| crystal | space group | system | method | result |
|---|---|---|---|---|
| orthorhombic As2 B1 In2 Sb1 | Imm2 | +1% uniaxial deformation along [100], cell otherwise fixed | PET-MAD-S 1.6 (machine-learned potential) | strain energy per atom 0.553 meV per atom; σ (uniaxial, tension positive) 0.753 GPa |
| beta-TaNO | P2_1/c | shear strain of +0.75% between the [001] and [010] directions | r²SCAN+rVV10 | strain energy per atom 0.221 meV per atom; shear stress 0.887 GPa |